Calculated properties

## Ir₃Si₄ (space group No. 62)
r2SCAN results
bulk elastic modulus: 192 GPa

## AlTi15O32 (space group Cmmm)
r²SCAN+U results
calculated band-gap energy: 0.00 eV

## Ca₂ScRhO₆ (space group No. 14), neutral O vacancy defect
r2SCAN results
total magnetic moment change ΔM upon vacancy formation: -2 Bohr magnetons

## SrPd5Pt3TlSi8 (space group Pm)
r2SCAN results
signed distance to the hull of all other phases (positive above): 32 meV/atom
DOS at EF: 0.16 per eV per atom